DFT results

* free-standing (100) slab of tetragonal (P42/nmc) ZrO2 with 6 cation layers, indexed on a 3.6 × 3.6 × 5.2 Å cell, bare: r2SCAN+rVV10 (remark: not checked against measurements; the film left that phase as it relaxed, and what it became depends on the search) cation Bader charge averaged over cation layer 1 on both sides (layer 1 = outermost) 2.62 e, cation Bader charge averaged over cation layer 2 on both sides (layer 1 = outermost) 2.64 e, cation Bader charge averaged over cation layer 3 on both sides (layer 1 = outermost) 2.66 e
* free-standing (101) slab of tetragonal (P42/nmc) HfO2 with 2 cation layers, indexed on a 3.6 × 3.6 × 5.2 Å cell, with 4 H2O taken up on each face per 45 Å² cell: r2SCAN+rVV10 (remark: not checked against measurements; it may have no barrier to the lower form; only metastable) cation Bader charge averaged over cation layer 1 on both sides (layer 1 = outermost) 2.67 e
* a free-standing (001) film of 6 cation layers cut from polar orthorhombic (Pca21) Hf0.5Zr0.5O2, polar axis c, Hf and Zr in alternate planes, 1×2 cell, with 3 × (OH⁻ added on the positive face and H⁺ added on the negative face) per 53 Å² cell: r2SCAN+rVV10 (remark: not checked against measurements) average Bader charge per cation in cation layer 1 from the P+ surface 2.64 e, average Bader charge per cation in cation layer 2 from the P+ surface 2.66 e, average Bader charge per cation in cation layer 3 from the P+ surface 2.67 e, average Bader charge per cation in cation layer 4 from the P+ surface 2.67 e, average Bader charge per cation in cation layer 5 from the P+ surface 2.66 e, average Bader charge per cation in cation layer 6 from the P+ surface 2.63 e
* free-standing TiO2 in the rutile structure (P42/mnm, (001) slab, thickness = 10 cation layers), 2×2 cell, with 2 × (O replaced by 2 F) on each face per 84 Å² cell: r2SCAN+rVV10 (remark: not checked against measurements) cation Bader charge averaged over cation layer 1 on both sides (layer 1 = outermost) 2.28 e, cation Bader charge averaged over cation layer 2 on both sides (layer 1 = outermost) 2.35 e, cation Bader charge averaged over cation layer 3 on both sides (layer 1 = outermost) 2.34 e, cation Bader charge averaged over cation layer 4 on both sides (layer 1 = outermost) 2.35 e, cation Bader charge averaged over cation layer 5 on both sides (layer 1 = outermost) 2.35 e
* free-standing α-Al2O3 in the corundum structure (R-3c, (0001) slab, thickness = 8 cation layers), indexed on a 4.8 × 4.8 × 13.0 Å cell, at -2% biaxial strain, bare: r2SCAN+rVV10 (remark: not checked against measurements) cation Bader charge averaged over cation layer 1 on both sides (layer 1 = outermost) 2.48 e, cation Bader charge averaged over cation layer 2 on both sides (layer 1 = outermost) 2.52 e, cation Bader charge averaged over cation layer 3 on both sides (layer 1 = outermost) 2.52 e, cation Bader charge averaged over cation layer 4 on both sides (layer 1 = outermost) 2.52 e
* free-standing (110)-cut slab of CaF₂-type CeO2 (Fm-3m) containing 8 cation planes, with 1 H2O taken up on each face per 42 Å² cell: r2SCAN+rVV10 (remark: not checked against measurements; sensitive to the arrangement of H) average Bader charge on the cations of cation plane 1, counting from the surface of higher vacuum energy 2.37 e, average Bader charge on the cations of cation plane 2, counting from the surface of higher vacuum energy 2.38 e, average Bader charge on the cations of cation plane 3, counting from the surface of higher vacuum energy 2.38 e, average Bader charge on the cations of cation plane 4, counting from the surface of higher vacuum energy 2.38 e, average Bader charge on the cations of cation plane 5, counting from the surface of higher vacuum energy 2.38 e, average Bader charge on the cations of cation plane 6, counting from the surface of higher vacuum energy 2.38 e
* free-standing SnO2 in the rutile structure (P42/mnm, (101) slab, thickness = 6 cation layers), with 1 × (3 O replaced by 2 N) on each face per 27 Å² cell: r2SCAN+rVV10 (remark: not checked against measurements) cation Bader charge averaged over cation layer 1 on both sides (layer 1 = outermost) 2.23 e, cation Bader charge averaged over cation layer 2 on both sides (layer 1 = outermost) 2.45 e, cation Bader charge averaged over cation layer 3 on both sides (layer 1 = outermost) 2.60 e
* 10-cation-layer free-standing (110) slab of NaCl-type MgO (Fm-3m), 2×2 cell, with 2 HCl taken up on each face per 50 Å² cell: r2SCAN+rVV10 (remark: not checked against measurements) cation Bader charge averaged over cation layer 1 on both sides (layer 1 = outermost) 1.66 e, cation Bader charge averaged over cation layer 2 on both sides (layer 1 = outermost) 1.67 e, cation Bader charge averaged over cation layer 3 on both sides (layer 1 = outermost) 1.67 e, cation Bader charge averaged over cation layer 4 on both sides (layer 1 = outermost) 1.67 e, cation Bader charge averaged over cation layer 5 on both sides (layer 1 = outermost) 1.67 e